DFT (PBE) gives a two-dimensional crystal of In₂AlGaSe₂Te₂ a hole effective mass (harmonic mean over directions) of 0.233 m₀. DFT (PBEsol) predicts that orthorhombic Pb₂LaVO₆ [Pmm2, orthorhombic] (remark: doubtful) has a hole effective mass (harmonic mean over directions) of 0.731 m₀. DFT (PBE) gives β-TaNO (+1.5% strain along [100], no Poisson relaxation) (remark: doubtful) a hole effective mass (harmonic mean over directions) of 1.172 m₀. DFT (r2SCAN) predicts that CsPbBrCl₂ perovskite [P4/mmm, tetragonal] (+2.25% strain along [001], no Poisson relaxation) has a hole effective mass (harmonic mean over directions) of 0.200 m₀. rev-vdW-DF2 gives LiBS2 [P3m1] (-1% uniaxial strain along [0001]) a hole effective mass (harmonic mean over directions) of 0.871 m₀, an E(ε) − E(0) of 0.590 meV per atom and a tension-positive uniaxial stress of -1.263 GPa. rev-vdW-DF2 gives monoclinic MoO₂Br₂ (molybdenum dioxydibromide) [Cc, monoclinic] (sheared by +4.5% between the [001] and [010] axes) a hole effective mass (harmonic mean over directions) of 1.407 m₀, an E(ε) − E(0) of 3.303 meV per atom and a shear stress σs of 1.038 GPa. DFT (PBE) gives tetragonal ordered Mg₀.₅Zn₀.₅O [P4/mmm, tetragonal] (uniaxially strained by -1% along [100]) (remark: doubtful) a hole effective mass (harmonic mean over directions) of 0.740 m₀. SCAN gives BaCaHf2O6 [Amm2] (remark: doubtful) a hole effective mass (harmonic mean over directions) of 2.056 m₀. DFT (PBE) predicts that Hf4TiO10 [C2/m] (remark: doubtful) has a hole effective mass (harmonic mean over directions) of 0.723 m₀. DFT (r2SCAN) predicts that ScLuAl2O6 [I-42m] has a hole effective mass (harmonic mean over directions) of 1.180 m₀. DFT (PBE) gives monoclinic Y₆ScGaN₈ [C2/m, monoclinic] (uniaxially strained by +0.5% along [001]) a hole effective mass (harmonic mean over directions) of 0.416 m₀, an E(ε) − E(0) of 0.227 meV per atom and a tension-positive uniaxial stress of 1.149 GPa. DFT (PBEsol) predicts that tetragonal ScNbO₄ (scandium orthoniobate) [P-4m2, tetragonal] (remark: doubtful) has a hole effective mass (harmonic mean over directions) of 1.246 m₀. DFT (PBE) gives Zn6S5Te [Cm] (-2% uniaxial strain along [100]) a hole effective mass (harmonic mean over directions) of 0.322 m₀, an E(ε) − E(0) of 2.517 meV per atom and a tension-positive uniaxial stress of -1.645 GPa. DFT (PBE) predicts that monoclinic In₂AlAs₃ [Pm, monoclinic] (uniaxially strained by +1.2% along [100]) (remark: doubtful: the gap is so narrow that the bands may be inverted) has a hole effective mass (harmonic mean over directions) of 0.047 m₀. PBE+D3 predicts that LuF3 [P-3c1] (remark: doubtful) has a hole effective mass (harmonic mean over directions) of 3.088 m₀. DFT (PBE) predicts that tetragonal Sr₂MgGe₂O₇ [P-42₁m, tetragonal] (uniaxially strained by +1% along [001]) (remark: doubtful) has a hole effective mass (harmonic mean over directions) of 5.622 m₀.